Simulation summary

* VRa11O13 (Pm): r²SCAN+U formation enthalpy -2.64 eV atom⁻¹
* Mg2S5 (Pc): DFT (r2SCAN) formation enthalpy -0.76 eV atom⁻¹
* AuBiLa4O4 (Cmmm): DFT-PBE formation enthalpy -2.66 eV atom⁻¹
* AlAuCa (Pnma): DFT (r2SCAN) formation enthalpy -0.75 eV atom⁻¹
* TiBe2O4 (R-3): hybrid DFT (HSE06) formation enthalpy -2.93 eV atom⁻¹
* RhPdIn2 (P4/mmm): DFT (r2SCAN) formation enthalpy -0.53 eV atom⁻¹
* FeNiLiO3 (R3m): DFT (r2SCAN) formation enthalpy -1.60 eV atom⁻¹
* Ba10O (P-4): DFT (r2SCAN) formation enthalpy -0.50 eV atom⁻¹